Calculated properties

We ran r2SCAN on TiScN2 (C2/m) and found that its shear modulus of elasticity is 190 GPa and its modulus of elasticity is 456 GPa.

When BaRbPS4 (Pnma) is calculated with r2SCAN+rVV10, the shear modulus of elasticity is 11 GPa and the modulus of elasticity is 30 GPa.

When CdPo (F-43m) is calculated with r2SCAN, the shear modulus of elasticity is 11 GPa and the modulus of elasticity is 31 GPa.

When TiZr3C4 (R-3m) is calculated with r2SCAN, the shear modulus of elasticity is 171 GPa and the modulus of elasticity is 414 GPa.

We ran r2SCAN on Ta5K2O9 (P4/mmm) and found that its shear modulus of elasticity is 126 GPa and its modulus of elasticity is 315 GPa.

We ran r2SCAN+U on ZnCu8Sr7O16 (Cm) and found that its shear modulus of elasticity is 60 GPa and its modulus of elasticity is 153 GPa.

We ran r2SCAN on SnBaGe3O9 (P-6c2) and found that its shear modulus of elasticity is 42 GPa and its modulus of elasticity is 111 GPa.

When Sn15Cu48Ru (Fmm2) is calculated with r2SCAN, the shear modulus of elasticity is 42 GPa and the modulus of elasticity is 112 GPa.

We ran r2SCAN on Mn3BaO6 (C2/m) and found that its shear modulus of elasticity is 74 GPa and its modulus of elasticity is 188 GPa.

When VHfO4 (C2/m) is calculated with r2SCAN+U, the shear modulus of elasticity is 53 GPa and the modulus of elasticity is 143 GPa.

When Hf2Nb2C3 (R-3m) is calculated with r2SCAN, the shear modulus of elasticity is 152 GPa and the modulus of elasticity is 376 GPa.

When Ni12La18O41 (Cm) is calculated with r2SCAN+U, the shear modulus of elasticity is 67 GPa and the modulus of elasticity is 173 GPa.